First-principles data

NiRuGeSi (Pmn21), -1% uniaxial strain along [100] by DFT-PBEsol -> calculated energy gap 0.00 eV
Y2ScInN4 (C2/m), +2% biaxial strain in the (100) plane by DFT-PBE -> lattice parameter along the a axis 10.94 angstrom, lattice parameter b 3.450 angstrom, unit-cell edge length c 5.989 angstrom, mass per unit volume 5.872 g cm⁻³, avg. NN distance r_NN 2.369 angstrom, minimum first-shell coordination distance d_min of N 2.346 angstrom